According to DFT (r2SCAN), an O atom (bonded to 2 In and 1 Zn; 2.72 Å from the defect) at interstitial H (charge +1; as a hydroxyl; nearest metals In at 2.6 Å, In at 2.6 Å, In at 2.7 Å, Ga at 2.8 Å and Ga at 2.8 Å) in low-density non-crystalline InGaZnO4 (mass density 5.53 g/cm³) (remark: such values missed their lab check; a learned potential made the glass; includes a lasting rearrangement of the glass) has a quadrupole coupling C_Q of ¹⁷O of 5.17 MHz and a field-gradient asymmetry η of 0.55.